Task: estimate the r2SCAN+rVV10 result for the reaction Hacac → acac* + H* (by O-H scission; Hacac = acetylacetone (enol)) on clean (111) surface of copper (slab cell with a surface area of 0.88 nm²).
Answer: d_TS(O–H) of the bond cleaved in the reaction 1.39 angstrom, minimum possible magnitude of the transition state's imaginary frequency 1167 cm^-1 and ZPE correction to the transition-state energy, relative to the separated reactants -0.23 eV

Q: What does r2SCAN+rVV10 give for the reaction O-AlMe(OiPr)* → O-AlMe(OH)* + MeCH=CH2 (alkene elimination; following O-H* + AlMe2(OiPr) → O-AlMe(OiPr)* + CH4; the grafted Al is bonded to one O and one OH of the surface) on α-cristobalite SiO2(101) with 4.9 single silanols per nm² (1.63 nm² cell)?
A: The distance between O and H at the transition state, the shorter of two bonds the reaction forms is 0.99 angstrom, the TS bond distance O-H, longer of the two bonds formed in the reaction is 1.37 angstrom, the TS bond length of the O–C bond that is cleaved is 2.14 angstrom, the TS bond length of the C–H bond that is cleaved is 1.27 angstrom, the TS bond length of the O–H bond that is cleaved is 1.68 angstrom and the lower bound on the imaginary mode frequency at the first-order saddle point is 668 cm^-1.

Q: What does r2SCAN+rVV10 give for the reaction HCOOH → O2CH* + H* (by O-H scission) on clean (110) surface of tungsten (slab cell with a surface area of 1.13 nm²)?
A: The d_TS(O–H) of the bond cleaved in the reaction is 1.25 angstrom and the minimum possible magnitude of the transition state's imaginary frequency is 1370 cm^-1.